Computed values

Within DFT-LDA, Al$_3$CoNi$_2$ (space group P4/mmm) is found to have a density of states within about 0.2 eV of the Fermi level of 0.480 states/eV per atom.

A15 AlMo$_3$ (under uniaxial strain of +2% in the [111] direction, other dimensions fixed) was studied in SG4, where its density of states within about 0.2 eV of the Fermi level equals 0.463 states/eV per atom, its energy relative to the unstrained cell equals 6.608 meV/atom and its uniaxial stress, positive in tension equals 7.326 GPa.

Pt$_2$SSe$_4$TaTe (space group Cm) was studied in DFT (PBEsol), where its density of states within about 0.2 eV of the Fermi level equals 0.407 states/eV per atom.

InNZr$_2$ (space group R3m) (constrained to the Ti$_2$InN lattice) was studied in r2SCAN meta-GGA, where its density of states within about 0.2 eV of the Fermi level equals 0.383 states/eV per atom and its mean Fermi velocity equals 4.311 10⁵ m/s.

Within GAM, Co$_3$NbSi$_2$ (space group P4/mmm) (constrained to the NbCo$_3$Ge$_2$ lattice) is found to have a density of states within about 0.2 eV of the Fermi level of 0.575 states/eV per atom, a spin polarisation near the Fermi level of 27.10 % and a largest spin moment on one atom of 0.594 μB.

C$_3$HfTa$_2$V (space group R3m) ((0001) plane strained biaxially by +2%) was studied in r2SCAN meta-GGA, where its density of states within about 0.2 eV of the Fermi level equals 0.642 states/eV per atom, its energy relative to the unstrained cell equals 11.42 meV/atom and its mean in-plane stress, positive in tension equals 7.538 GPa.

Cu$_5$Sn (space group R32) was studied in LDA (VWN), where its density of states within about 0.2 eV of the Fermi level equals 0.283 states/eV per atom.

Within LAK, B$_4$Nb$_3$ (space group Immm) ((100) plane strained biaxially by +1%) is found to have a density of states within about 0.2 eV of the Fermi level of 0.282 states/eV per atom.

IrSb$_2$Zr$_6$ (space group P$\bar{6}$2m) ((0001) plane strained biaxially by +2.4%) was studied in DFT (PBEsol), where its density of states within about 0.2 eV of the Fermi level equals 0.697 states/eV per atom, its energy relative to the unstrained cell equals 17.07 meV/atom and its mean in-plane stress, positive in tension equals 5.405 GPa.

Al$_2$FeIr$_2$MnSc$_2$ (space group P$\bar{4}$m2) was studied in PBEsol+SOC, where its density of states within about 0.2 eV of the Fermi level equals 0.637 states/eV per atom, its largest spin moment on one atom equals 2.921 μB and its largest orbital moment on one atom, in size equals 0.086 μB.

Ru$_6$W (space group C2/m) (constrained to the WMo$_6$ lattice) was studied in r2SCAN meta-GGA, where its density of states within about 0.2 eV of the Fermi level equals 1.090 states/eV per atom.

Within r2SCAN+D3(BJ), CrIrTe (space group Cmcm) (at 2 GPa) is found to have a density of states within about 0.2 eV of the Fermi level of 0.362 states/eV per atom.

Within optB86b-vdW+SOC, NbAu2Co (space group P4/mmm) (on the lattice of NbIr2Co) is found to have a density of states within about 0.2 eV of the Fermi level of 1.626 states/eV per atom and a largest spin moment on one atom of 0.002 μB.

CoGdGe$_3$ (space group Pmn2$_1$) was studied in LDA+U, where its density of states within about 0.2 eV of the Fermi level equals 0.330 states/eV per atom, its spin polarisation near the Fermi level equals -10.17 % and its largest spin moment on one atom equals 6.910 μB.

Within DFT-LDA, Pd$_3$Rh$_2$ (space group R$\bar{3}$m) (at a pressure of 4 GPa) is found to have a density of states within about 0.2 eV of the Fermi level of 1.707 states/eV per atom.

Cu$_4$In$_2$SbSn (space group Pm) was studied in mBEEF, where its density of states within about 0.2 eV of the Fermi level equals 0.325 states/eV per atom.

KHg4Bi3 (space group P4/mmm) was studied in HSE06 hybrid DFT, where its density of states within about 0.2 eV of the Fermi level equals 0.298 states/eV per atom.

Within DFT (PBEsol), BCoMgMn$_2$ (space group P4/mmm) is found to have a density of states within about 0.2 eV of the Fermi level of 0.505 states/eV per atom, a spin polarisation near the Fermi level of -75.85 % and a largest spin moment on one atom of 2.446 μB.

Al$_5$Co$_4$Mo (space group P4/mmm) was studied in OFR2, where its density of states within about 0.2 eV of the Fermi level equals 0.617 states/eV per atom.

Within optPBE-vdW, Mo$_3$Pt$_2$W$_3$ (space group P$\bar{4}$m2) ((001) plane strained biaxially by -2.4%) is found to have a density of states within about 0.2 eV of the Fermi level of 0.832 states/eV per atom, an energy relative to the unstrained cell of 16.79 meV/atom and a mean in-plane stress, positive in tension of -7.174 GPa.

chromium disilicide (space group P4/mmm) was studied in DFT-LDA (remark: not the ground state), where its density of states within about 0.2 eV of the Fermi level equals 0.944 states/eV per atom, its mean Fermi velocity equals 2.286 10⁵ m/s, its spin polarisation near the Fermi level equals 1.36 % and its largest spin moment on one atom equals 0.942 μB.

aluminum antimonide (space group P6$_3$/mmc) was studied in r2SCAN-L, where its density of states within about 0.2 eV of the Fermi level equals 0.352 states/eV per atom, its mean Fermi velocity equals 7.911 10⁵ m/s and its energy relative to the Cm structure equals -122.3 meV/atom.

Within DFT (PBEsol), ScFeCr2O6 (space group R3) (remark: not the ground state) is found to have a density of states within about 0.2 eV of the Fermi level of 0.860 states/eV per atom, a spin polarisation near the Fermi level of 11.08 % and a largest spin moment on one atom of 3.850 μB.

PdPtTi$_6$ (space group Pm$\bar{3}$) was studied in OFR2, where its density of states within about 0.2 eV of the Fermi level equals 1.260 states/eV per atom.

Within rev-vdW-DF2, FeNbTa (space group Fmmm) is found to have a density of states within about 0.2 eV of the Fermi level of 1.068 states/eV per atom.

H$_3$Ru (space group Pm$\bar{3}$m) (constrained to the FeH$_3$ lattice) was studied in DFT (PBEsol), where its density of states within about 0.2 eV of the Fermi level equals 0.235 states/eV per atom, its mean Fermi velocity equals 7.959 10⁵ m/s, its shear modulus (Hill average) equals 196.0 GPa, its Young's modulus (Hill average) equals 528.8 GPa, its elastic constant C11 equals 1117 GPa and its elastic constant C12 equals 315.8 GPa.

La$_2$P$_3$Pd$_4$ (space group I$\bar{4}$m2) was studied in DFT (PBEsol), where its density of states within about 0.2 eV of the Fermi level equals 0.212 states/eV per atom, its shear modulus (Hill average) equals 52.80 GPa, its Young's modulus (Hill average) equals 140.4 GPa, its elastic constant C11 equals 222.7 GPa, its elastic constant C12 equals 87.63 GPa and its elastic constant C13 equals 95.51 GPa.

Within r2SCAN meta-GGA, Ag$_3$La$_2$Pt$_3$ (space group Amm2) (constrained to the La$_2$Pt$_3$Hg$_3$ lattice) is found to have a density of states within about 0.2 eV of the Fermi level of 0.492 states/eV per atom.

CoCu$_2$Pt$_2$ (space group P$\bar{3}$m1) (constrained to the CoNi$_2$Cu$_2$ lattice) was studied in DFT (PBEsol), where its density of states within about 0.2 eV of the Fermi level equals 0.618 states/eV per atom, its spin polarisation near the Fermi level equals -49.71 % and its largest spin moment on one atom equals 1.608 μB.

Ge$_3$NiPd$_3$Ti$_2$ (space group Amm2) ((001) plane strained biaxially by +3%) was studied in r2SCAN meta-GGA, where its density of states within about 0.2 eV of the Fermi level equals 0.890 states/eV per atom, its energy relative to the unstrained cell equals 17.76 meV/atom and its mean in-plane stress, positive in tension equals 6.047 GPa.

AlGeW (space group I4mm) was studied in HSE06 hybrid DFT, where its density of states within about 0.2 eV of the Fermi level equals 0.342 states/eV per atom, its mean Fermi velocity equals 4.990 10⁵ m/s, its shear modulus (Hill average) equals 122.0 GPa, its Young's modulus (Hill average) equals 300.7 GPa, its elastic constant C11 equals 268.8 GPa and its elastic constant C12 equals 188.1 GPa.

GeO$_6$Sr$_2$V (space group Fm$\bar{3}$m) ([001]–[110] shear strain: +2.25%) was studied in BLYP, where its density of states within about 0.2 eV of the Fermi level equals 0.417 states/eV per atom, its spin polarisation near the Fermi level equals 100 % and its largest spin moment on one atom equals 0.975 μB.